DFT results

crystal & space group & case & theory & result \\
\hline
rhombohedral K3Ag3As2 & R-3m, No. 166 & - & r2SCAN+D4 & energy of formation -0.41 eV/atom \\
orthorhombic YRhIn2 & Cmcm, No. 63 & under biaxial strain of -0.8% in the (100) plane & hybrid DFT (HSE06) & density of states within about 0.2 eV of the Fermi level 0.442 states/eV per atom; energy relative to the unstrained cell 0.736 meV/atom; mean in-plane stress, positive in tension -0.554 GPa \\